Computed values

- Ag2B2Te3Se in C2: DFT (PBEsol) (remark: doubtful: the cell and its end members may not have kept one structure) AgBSe2–AgBTe2 mixing energy (I-42d endmembers as reference) 7.733 meV per atom